TiSiSe in P4/nmm, (001) surface / r2SCAN meta-GGA (remark: on (001), next to Se and Ti) / barrier to splitting gaseous H2 in r2SCAN 1.92 eV / transition-state energy for splitting H2 in r2SCAN 1.92 eV / energy of H2's fragments side by side in r2SCAN 1.57 eV
monoclinic Ta12Nb3Hg3N7 (0 0 1) in C2/m, no. 12 / r2SCAN meta-GGA (remark: on (001), next to Hg) / barrier to splitting gaseous H2 in r2SCAN 1.23 eV / energy of H2's fragments side by side in r2SCAN 0.71 eV / transition-state energy for splitting H2 in r2SCAN 1.23 eV
trigonal MgTiV4O9 (-1012) in P-3, no. 147 / r2SCAN meta-GGA (remark: on (−1012), next to O and V) / barrier to splitting gaseous H2 in r2SCAN 0.36 eV / barrier to splitting adsorbed H2 in r2SCAN 0.64 eV / transition-state energy for splitting H2 in r2SCAN 0.36 eV / energy of H2's fragments side by side in r2SCAN 0.10 eV
cubic Ni4Ga3Sb (1 1 0) in Im-3m, no. 229 / r2SCAN meta-GGA (remark: on the NiGa side of (110), next to Ni) / barrier to splitting gaseous H2 in r2SCAN 0.35 eV / transition-state energy for splitting H2 in r2SCAN 0.35 eV
HgCdTeS in R3m, (11-20) surface / r2SCAN meta-GGA (remark: on (11−20), next to Cd and S) / barrier to splitting gaseous H2 in r2SCAN 0.97 eV / energy of H2's fragments side by side in r2SCAN 0.67 eV / transition-state energy for splitting H2 in r2SCAN 0.97 eV
rhombohedral MnCo2Al4 (0001) in R-3m, no. 166 / r2SCAN meta-GGA (remark: on (0001), next to Al) / barrier to splitting gaseous H2 in r2SCAN 0.26 eV / transition-state energy for splitting H2 in r2SCAN 0.26 eV
orthorhombic Y2IrGe6 (0 0 1) in Cmce, no. 64 / r2SCAN meta-GGA (remark: on (001), nearest to Ge) / barrier to splitting gaseous H2 in r2SCAN 0.3 eV / transition-state energy for splitting H2 in r2SCAN 0.30 eV
monoclinic CsW2ReTe3 (1 0 0) in P21/m, no. 11 / r2SCAN meta-GGA (remark: on (100), next to Cs and W) / barrier to splitting gaseous H2 in r2SCAN 1.6 eV / barrier to splitting adsorbed H2 in r2SCAN 1.66 eV / transition-state energy for splitting H2 in r2SCAN 1.60 eV / energy of H2's fragments side by side in r2SCAN 1.36 eV
cubic MgCu4Sn (1 1 1) in F-43m, no. 216 / r2SCAN meta-GGA (remark: on the Cu side of (111), nearest to Cu) / barrier to splitting gaseous H2 in r2SCAN 0.13 eV / barrier to splitting adsorbed H2 in r2SCAN 0.19 eV / transition-state energy for splitting H2 in r2SCAN 0.13 eV / energy of H2's fragments side by side in r2SCAN -0.80 eV
monoclinic FeCoSi2 (1 0 0) in P21, no. 4 / r2SCAN meta-GGA (remark: on (100), with the saddle 0.55 eV below the gas) / barrier to splitting gaseous H2 in r2SCAN 0 eV
orthorhombic Mg8TiHg5Zn2 (1 1 4) in Pmm2, no. 25 / r2SCAN meta-GGA (remark: on the second side of (114), with the saddle 0.05 eV below the gas) / barrier to splitting gaseous H2 in r2SCAN 0 eV
YPtSb in F-43m, (100) surface / the study of a molecule's splitting in DFT (r2SCAN, on a path from the gas that only a learned potential relaxed) (remark: on (100)) / barrier to splitting gaseous H2 in r2SCAN 0 eV
rhombohedral Co2Sn3Te3 (10-11) in R-3, no. 148 / r2SCAN meta-GGA (remark: on (10−11), next to Co and Te) / barrier to splitting gaseous H2 in r2SCAN 0.06 eV / barrier to splitting adsorbed H2 in r2SCAN 0.65 eV / transition-state energy for splitting H2 in r2SCAN 0.06 eV / energy of H2's fragments side by side in r2SCAN -0.25 eV
rutile HfO2 (1 0 0) / r2SCAN meta-GGA (remark: on (100), nearest to Hf and O) / barrier to splitting gaseous H2 in r2SCAN 0.62 eV / barrier to splitting adsorbed H2 in r2SCAN 0.83 eV / transition-state energy for splitting H2 in r2SCAN 0.62 eV / energy of H2's fragments side by side in r2SCAN 0.31 eV
Mg2Mo3O8 in P63mc, (10-10) surface / r2SCAN meta-GGA (remark: on (10−10), next to Mo and O) / barrier to splitting gaseous H2 in r2SCAN 0.29 eV / barrier to splitting adsorbed H2 in r2SCAN 0.52 eV / transition-state energy for splitting H2 in r2SCAN 0.29 eV / energy of H2's fragments side by side in r2SCAN -1.11 eV
monoclinic In2TiO2 (1 0 0) in C2/m, no. 12 / r2SCAN meta-GGA (remark: on the O side of (100), next to O and Ti) / barrier to splitting gaseous H2 in r2SCAN 1.43 eV / transition-state energy for splitting H2 in r2SCAN 1.43 eV / energy of H2's fragments side by side in r2SCAN 1.21 eV
tetragonal Mg2Zn5O7 (0 0 1) in I4/mmm, no. 139 / r2SCAN meta-GGA (remark: on (001), next to O and Zn) / barrier to splitting gaseous H2 in r2SCAN 0.67 eV / transition-state energy for splitting H2 in r2SCAN 0.67 eV
orthorhombic CoSn4 (0 1 0) in Ccce, no. 68 / r2SCAN meta-GGA (remark: on (010), next to Sn) / barrier to splitting gaseous H2 in r2SCAN 0.93 eV / energy of H2's fragments side by side in r2SCAN 0.49 eV / transition-state energy for splitting H2 in r2SCAN 0.93 eV
cubic Rh2Pd6ZnIn7 (1 1 0) in Fd-3m, no. 227 / r2SCAN meta-GGA (remark: on the RhPd3ZnIn3 side of (110), nearest to Rh) / barrier to splitting gaseous H2 in r2SCAN 0.1 eV
hexagonal NiZn3 (10-10) in P63/mmc, no. 194 / r2SCAN meta-GGA (remark: on (10−10), nearest to Ni) / barrier to splitting gaseous H2 in r2SCAN 0.62 eV / transition-state energy for splitting H2 in r2SCAN 0.62 eV
Mg3Ni2 in P-3m1, (0001) surface / r2SCAN meta-GGA (remark: on (0001), nearest to Mg and Ni) / barrier to splitting gaseous H2 in r2SCAN 0.29 eV / transition-state energy for splitting H2 in r2SCAN 0.29 eV
trigonal Ac6GeTe5 (01-14) in P-3m1, no. 164 / r2SCAN meta-GGA (remark: on (01−14), next to Ac and Ge) / barrier to splitting gaseous H2 in r2SCAN 0.34 eV / barrier to splitting adsorbed H2 in r2SCAN 0.47 eV / transition-state energy for splitting H2 in r2SCAN 0.34 eV / energy of H2's fragments side by side in r2SCAN 0.06 eV
orthorhombic YNiGe2 (1 3 1) in Cmcm, no. 63 / r2SCAN meta-GGA (remark: on (131), with the saddle 0.14 eV below the gas) / barrier to splitting gaseous H2 in r2SCAN 0 eV
tetragonal Mo2OsAs7 (1 1 2) in I4/mmm, no. 139 / the study of a molecule's splitting in DFT (r2SCAN, on a path from the gas that only a learned potential relaxed) (remark: on (112)) / barrier to splitting gaseous H2 in r2SCAN 0 eV